Within HISS, an Y dopant on a Ge site in alpha-quartz germanium dioxide (net spin moment: 1 μB for charge 0, 0 μB for charge -1) (remark: the same atoms are lower as another defect; one vibration describes it poorly; such values missed their lab check) is found to have a Huang–Rhys factor in charge state 0, starting from the geometry of charge state -1 of 77, an effective phonon energy at charge 0, 0/-1 configuration coordinate of 17 meV, a Huang–Rhys factor in charge state -1, starting from the geometry of charge state 0 of 94, an effective phonon energy at charge -1, 0/-1 configuration coordinate of 21 meV, a full width at half maximum of the emission band at 0 K for electron capture at charge 0 of 0.47 eV and a 0 K emission peak width (FWHM) for capture of a VBM hole by the -1 charge state of 0.45 eV.